{"compound": "CoSbS", "space_group": "P2₁3", "method": "AMSET without the carriers' screening of phonons (r2SCAN's bands fitted to HSE06's, with spin-orbit coupling)", "n-type carrier mobility at 600 K computed with AMSET [cm² V⁻¹ s⁻¹]": 21, "maximum n-type power factor at 600 K (AMSET) [μW/(cm K²)]": 80.2, "AMSET-predicted Seebeck coefficient α at 600 K for 10¹⁹ cm⁻³ electron doping [μV K⁻¹]": -558, "maximum figure of merit zT under electron doping at 600 K using an assumed lattice thermal conductivity": 1.82, "AMSET electron mobility along the second-best axis at 600 K [cm² V⁻¹ s⁻¹]": 21, "intrinsic electron–polar-phonon scattering rate at 600 K [per ps]": 42.6}
{"compound": "Ti₃CO₃", "space_group": "P2₁/m", "method": "r2SCAN", "net magnetic moment μ [Bohr magnetons per atom]": 0.00}
{"compound": "LiLa(CO₃)₂", "space_group": "C2/c", "method": "PBE0", "electronic band gap at the PBE0 level [eV]": 7.73}
{"compound": "Nb₄SiC₃ MAX phase", "method": "linear response in r2SCAN", "electron-phonon coupling constant λ": 0.82}